As4CdIn2SeTl2 (R3m)
functional: r2SCAN
remark: doubtful: it includes the strain energy of another functional's geometry
energy of mixing ΔE_mix (reference states: CdIn4As4Se and CdTl4As4Se, both in space group R3m): 7.081 meV/atom